Calculated properties

Sc4HfRu [#123] / WC+SOC / calculated E_g 0.0 eV
CaHOAt [#12] / HSE06 / calculated E_g 3.3 eV